Simulation summary

* Sr(AsF6)F (P-1): r²SCAN second-order elastic constant C44 24.1 GPa, second-order elastic constant C55 9.0 GPa, second-order elastic constant C66 14.9 GPa, second-order elastic constant C14 2.9 GPa, second-order elastic constant C15 3.0 GPa, second-order elastic constant C16 4.1 GPa
* monoclinic Ag2Au (Cm): r²SCAN mean atomic volume 17 Å³/atom
* rhombohedral FeV3(PO4)6 (R3): r2SCAN+U iron 3d occupation number per atom 5.5, mean energy of the filled iron 3d states measured from the valence band edge -5.51 eV, vanadium 3d occupation number per atom 2.8, mean energy of the filled vanadium 3d states measured from the valence band edge -4.42 eV, phosphorus 3p occupation number per atom 1.0, mean energy of the filled phosphorus 3p states measured from the valence band edge -5.26 eV
* monoclinic V6Ga7 (Cm): r²SCAN ΔEf -0.2 eV per atom
* orthorhombic TaNb14Pt (Cmmm): r²SCAN free-carrier plasma frequency 5.59 eV, rms Fermi velocity ⟨v_F²⟩^(1/2) 4.55 ×10⁵ m/s, bulk resistivity × electron mean free path 7.71 ×10⁻¹⁶ Ω m², minimum unscreened plasma frequency 4.85 eV, maximum Drude plasma frequency 6.64 eV, product of resistivity and electron mean free path along the most favourable axis 5.57 ×10⁻¹⁶ Ω m²
* cubic ScAgAuGa (F-43m): r²SCAN ΔEf -0.5 eV per atom
* orthorhombic Ni5IrGe2 (Pbam): r²SCAN saturation magnetisation μ_0M_s 0.15 T, spin polarisation P(EF) -64 %
* orthorhombic CsSr2PaO5 (Immm): r²SCAN mh* along a 7.9 m₀, mh* (∥ c) 11 m₀, hole effective mass along b 14 m₀
* monoclinic Na3RhO4 (P2/c): HSE largest sphere-integrated Rh moment magnitude 0.93 μ_B, largest sphere-integrated O moment magnitude 0.23 μ_B
* triclinic C18H12Cl2N2O (P-1): r2SCAN+rVV10 carbon 2p occupation number per atom 2.8, mean energy of the filled carbon 2p states measured from the valence band edge -5.01 eV, hydrogen 1s occupation number per atom 0.7, mean energy of the filled hydrogen 1s states measured from the valence band edge -6.14 eV, oxygen 2p occupation number per atom 4.6, mean energy of the filled oxygen 2p states measured from the valence band edge -3.13 eV
* LaRhIr2B2 (Cmmm): r²SCAN mean atomic volume 14 Å³/atom
* rhombohedral Tl3VSb3Se8 (R-3m): r2SCAN+rVV10 mean atoms-in-molecules (AIM) charge on Tl 0.56 e, mean atoms-in-molecules (AIM) charge on V 1.41 e, mean atoms-in-molecules (AIM) charge on Sb 1.05 e, mean atoms-in-molecules (AIM) charge on Se -0.78 e
* monoclinic Pb(SH)Br (C2/m): r2SCAN+rVV10 Vzz(S) 11.7 ×10²¹ V/m², sulfur electric field gradient (EFG) asymmetry parameter 0.10, S quadrupolar coupling constant CQ (absolute value) 19.6 MHz, max. NQR freq. (S) 9.81 MHz, Vzz(Br) 11.0 ×10²¹ V/m², bromine electric field gradient (EFG) asymmetry parameter 0.01
* tetragonal Ca2MgZn3In4 (P-4m2): r²SCAN ħω_p (intraband, unscreened) 5.44 eV, minimum Drude plasma frequency over polarization directions 3.80 eV, position of the lowest plasmon resonance 11.57 eV, plasmonic figure of merit −ε′/ε″ at 633 nm 0.22, αs (opaque sample) 37 %, T_lum (film thickness 10 nm) 20 %
* rhombohedral Cs2UBr6Cl (R-3): r2SCAN+U calculated minimum direct band gap 0.91 eV, calculated electronic band gap Eg with SOC included 0.81 eV
* monoclinic Sr2NpMoO6 (P2_1/c): r2SCAN+U magnetic moment at the Np site 1.97 μ_B, magnetic moment at the Mo site 1.67 μ_B
* monoclinic TlAlS2 (C2/c): r2SCAN+rVV10 second-order elastic constant C46 0.1 GPa
* ScMo2Al (F-43m): r²SCAN reflectance at 450 nm 50 %, reflectance at 550 nm 47 %, reflectance at 633 nm 55 %, reflectance at 650 nm 55 %
* orthorhombic CsRb2AlSb2 (Ibam): r2SCAN+rVV10 shifted to the HSE06 gap RI at 589 nm (along a) 2.78, refractive index n along [010] at λ = 589 nm 2.69, refractive index at 589 nm for light polarized along c 3.25
* tetragonal SiSe2 (I4/mcm): r2SCAN+rVV10 CBM effective mass 0.58 m₀
* monoclinic Sc6Bi3As2Te (C2/m): r²SCAN absorption cross section per unit volume of a small sphere in water from 400 to 700 nm 11 μm²/μm³, absorption cross section per unit volume of a small sphere in water from 700 to 1350 nm 5.3 μm²/μm³
* Sr2ZnBr6 (P21/c): r2SCAN with spin–orbit coupling valence-band spin-splitting energy 0.00 meV, spin-splitting parameter α of the valence band 0.00 eV Å, conduction-band spin splitting 0.00 meV, spin-splitting strength α in the conduction band 0.00 eV Å
* Pd5Zn2Si (Pbam): r²SCAN ΔEf -0.6 eV per atom
* Ba4CrAs4 (P42/nmc): r2SCAN+rVV10 calculated bandgap energy 0.4 eV